First-principles data

* tetragonal zirconium silicate (ZrSiO₄) in I4₁/amd, no. 141, iridium-on-zirconium substitution, 1 out of 6: DD-r²SCANH calculated gap between filled and empty levels 3.343 eV, net spin moment of the cell 1 μB, largest spin moment on one atom 0.725 μB
* CuInW2O8 in P2, neutral W vacancy (site 2 of 2), 24-atom cell: HSE12 calculated gap between filled and empty levels 0.942 eV, net spin moment of the cell 2 μB, largest spin moment on one atom 0.834 μB
* chalcopyrite silver gallium selenide in I-42d, no. 122, ruthenium-on-gallium substitution, 1 out of 10: LDA calculated gap between filled and empty levels 0.000 eV
* trigonal SnPb₂SSe₂ in P-3m1, no. 164, bismuth-on-tin substitution, 1 out of 4: HSE06 calculated gap between filled and empty levels 0.000 eV